Computed values

compound  symmetry  system  theory  result
CuSb3  R-3m  -  r2SCAN+rVV10  formation energy 0.12 eV/atom
IrLi3Pd2  P4/mmm  -  r²SCAN  formation energy -0.24 eV/atom
Ba2O6PbTi  Fm-3m  -  r²SCAN  formation energy -2.66 eV/atom
Au2TiZn  P4/mmm  -  r²SCAN  net magnetization 0.00 μB per atom
LiCdBO3  P-6  -  r²SCAN  electron density-of-states effective mass 0.49 m_e; electron effective mass in the lightest direction 0.42 m_e; maximum directional electron effective mass 0.55 m_e; splitting between the lowest and next conduction bands at the conduction band minimum 2.45 eV; DOS effective mass md* for holes 2.11 m_e; minimum eigenvalue of the hole effective-mass tensor 2.02 m_e
AlHSiSr  P3m1  -  HSE06  calculated direct band gap 1.74 eV; D_calc 3.14 g/cc; E_hull (compound itself excluded from the hull) -55 meV/atom
Pd3Si  R-3c  wavelength: 633, thickness: 10  PBEsol, from the optical spectrum  conduction-electron plasma energy 2.11 eV
CsP2Ru2  I4/mmm  -  r²SCAN  cell volume per atom 23.0 A^3/atom
Ca3In4N2  I4/mmm  -  r2SCAN+rVV10  formation energy -0.61 eV/atom
CdGa2Te4  I-42m  -  r2SCAN+rVV10  formation energy -0.43 eV/atom
RbS2Sc  R-3m  -  r2SCAN+rVV10  calculated Kane energy at the minimum direct band gap 2.06 eV
AgClI2  Cmc21  -  r2SCAN+rVV10  net magnetization 0.00 μB per atom